Computed values

hybrid DFT (HSE06) predicts that a substitutional As impurity complexed with C in an interstitial position in Si (charge 0, spin 1/2, about Cs symmetry, nucleus: Si with 3 Si at 2.31 to 2.37 Å and 1 As at 2.34 Å, 3.36 Å from the atom with the most spin, mean of 2 alike) (remark: sensitive to the k-mesh) has a spin-up minus spin-down electron count in the atom's Voronoi cell of 0.039 electrons, a l = 0 projected spin population in the atom's PAW sphere of 0.004 electrons and an atomic p spin population ρ_p (PAW sphere) of 0.017 electrons.